the reaction Ti(CH2)(CH3)* → Ti(CH3)* + CH2* on Si-terminated C54-TiSi2(111); r2SCAN+rVV10//rev-vdW-DF2 (remark: the same calculation in rev-vdW-DF2 missed its lab check); energy barrier for the surface reaction from the adsorbed initial state 0.61 eV